According to GGA-PBEsol, ordered OsGe0.25Si0.75 [R3] (+3% (11-20) biaxial strain, out-of-plane dimension fixed) has an E(ε) − E(0) of 37.03 meV/atom and an average in-plane stress (tensile positive) of 13.60 GPa. At the PBEsol+D3(BJ) level, AlB3N4 [Imm2] (at 0.5 GPa) shows a volume per atom of 9.1 Å^3/atom. At the LDA level, ordered AlTe0.5Se0.5 [P-6m2] (+1.5% shear, axes [11-20] and [0001]) (remark: doubtful: it includes the strain energy of another functional's geometry) shows an E(ε) − E(0) of 0.143 meV/atom. According to GGA-PBE, SnNbSr2O6 [P4/mmm] (remark: doubtful: it includes the strain energy of another functional's geometry) has an E_form of -2.36 eV atom⁻¹. At the rev-vdW-DF2 level, TiMo2Se6 [P-3m1] (same cell size and shape as Hf2TiSe6) shows an avg. NN distance rNN of 2.608 Å and an avg. NN distance at the Mo site (6 neighbors) of 2.614 Å. At the GGA-PBE level, ordered CdS0.5Se0.5 [Pmc2_1] (Pmc21-type order, 25% pairs of dissimilar atoms) shows an E_form of -0.64 eV atom⁻¹. At the GGA-PBEsol level, Al4YBN6 [P3m1] (remark: doubtful) shows an electron effective mass m* of 0.53 m_e. According to r²SCAN, Zr3Hf3C2N2 [Pm] has a DOS within ~0.2 eV of EF of 0.532 states/eV per atom. At the LDA level, ordered Zr0.8Ti0.2N [R-3m] shows a volume per atom of 11.2 Å^3/atom. At the optB88-vdW level, Sn3S5Se [P3m1] shows a directional harmonic mean hole mass ⟨1/mh*⟩⁻¹ of 0.584 m_e. At the GGA-PBEsol level, NaLaTi2O6 [P4/mmm] (-1.2% uniaxial strain along [010]) shows an a-axis length of 3.839 Å, a unit-cell edge length c of 7.828 Å, a mass density of 5.091 g/cm³, an avg. NN distance rNN of 2.074 Å, a shortest center-to-vertex distance in the La coordination polyhedron of 2.642 Å and a maximum distance from La to its first-shell neighbors of 2.737 Å. According to r²SCAN, TiNi [Pm-3m] (on the lattice of TiPt) has a net magnetization of 0.50 Bohr magnetons per atom. At the revPBE level, a sheet of Ga2SbPSe6 (remark: doubtful) shows an ionisation energy of 5.12 eV. At the PBEsol+D3(BJ) level, In2CdSe2Te2 [C2] (uniaxial strain ε = -3% along [100]) shows a volume per atom of 29.8 Å^3/atom. According to PBE+D3(BJ), ordered Ge0.5Sn0.5As [R3m] has a volume per atom of 29.0 Å^3/atom. According to WC, lutetium nickel borocarbide (LuNi2B2C) [I4/mmm] has a DOS within ~0.2 eV of EF of 0.508 states/eV per atom. At the LDA level, GeSi3C3Sn [Pm] (at 2.5 GPa) shows a volume per atom of 13.4 Å^3/atom. At the PBE+D3(BJ) level, ordered Hf0.5Zr0.5F4 [C222] (remark: doubtful) shows an electron effective mass m* of 4.85 m_e. According to r²SCAN, Cu2MnSiO5 [P4/nmm] has a net magnetization of 0.33 Bohr magnetons per atom. At the GGA-PBEsol level, β-tellurium trioxide (+2.25% shear, axes [0001] and [11-20]) shows an E(ε) − E(0) of 3.039 meV/atom and a shearing stress of 3.685 GPa. At the revPBE level, thallium chloride (TlCl) [Fm-3m] shows a computed bandgap energy of 2.96 eV. As measured, TlCl (cubic, Pm-3m) has a band gap of 3.2 eV. At the GGA-PBE level, vanadium pentoxide (V2O5) [I4/mmm] (under 5 GPa pressure) shows a DOS within ~0.2 eV of EF of 0.290 states/eV per atom. According to GGA-PBEsol, W2RuFe3 [Ama2] (+1% biaxial strain in the (010) plane, other dimensions held) (remark: doubtful) has an avg. NN distance rNN of 2.466 Å, a shortest center-to-vertex distance in the W coordination polyhedron of 2.741 Å and a maximum distance from W to its first-shell neighbors of 2.949 Å. According to optB88-vdW, WMo3S8 [Imm2] has a computed direct gap Eg,dir of 1.505 eV.